{"formula": "tantalum carbide", "sg": "Fm3̄m, No. 225", "case": "solute Sb atoms, chemical-potential range limited by precipitation of the pure elements or by vacancies forming spontaneously, without other compounds as competing phases", "xc": "RPBE on r2SCAN geometries", "remark": "the same calculation in r2SCAN missed its lab check", "activation energy for Ta-vacancy-mediated diffusion at equilibrium under Ta-rich conditions, referenced to the most stable site [eV]": 7.36, "activation energy for Ta-vacancy-mediated diffusion at equilibrium under C-rich conditions, referenced to the most stable site [eV]": 6.95}
{"formula": "tantalum nitride", "sg": "P6̄2m, No. 189", "case": "solute Bi atoms, chemical-potential range limited by precipitation of the pure elements or by vacancies forming spontaneously, without other compounds as competing phases", "xc": "PBEsol on r2SCAN geometries", "remark": "the same calculation in r2SCAN missed its lab check; may not be converged with the cell's size; this route is in doubt", "activation energy for Ta-vacancy-mediated diffusion at equilibrium under Ta-rich conditions, referenced to the most stable site [eV]": 7.66, "activation energy for Ta-vacancy-mediated diffusion at equilibrium under N-rich conditions, referenced to the most stable site [eV]": 4.97}
{"formula": "ditantalum nitride", "sg": "P3̄1m, No. 162", "case": "solute Bi atoms, chemical-potential range limited by precipitation of the pure elements or by vacancies forming spontaneously, without other compounds as competing phases", "xc": "RPBE on r2SCAN geometries", "remark": "the same calculation in r2SCAN missed its lab check; this route is in doubt", "activation energy for Ta-vacancy-mediated diffusion at equilibrium under Ta-rich conditions, referenced to the most stable site [eV]": 4.87, "activation energy for Ta-vacancy-mediated diffusion at equilibrium under N-rich conditions, referenced to the most stable site [eV]": 3.70}